With r2SCAN, we obtain for the (0 1 1) surface plane of ThMnB<sub>2</sub> (Pnma) a surface energy of 1.7 J/m2.